Calculated properties

Task: estimate the TPSS result for Si substituting for Ga (6-fold site) in Mg2Ga3AlO8 (Imm2) (1 in 6) (remark: doubtful: it includes the strain energy of another functional's geometry).
Answer: substitution energy 0.0 eV

Q: What does PBE give for Cl substituting for S in SnS2 (I41/amd) (1 in 16)?
A: The substitution energy is -0.5 eV.

Task: estimate the r²SCAN result for a substitutional nitrogen impurity at the carbon site (site 1 of 2) in AlTa<sub>6</sub>SiC<sub>4</sub> (P-6m2) (site fraction 1/16).
Answer: substitution energy -0.4 eV

Q: What does PBE+D3(BJ) give for In substituting for W (site 2 of 2) in NbW2MoSe8 (P3m1) (1 in 8)?
A: The substitution energy is 4.2 eV.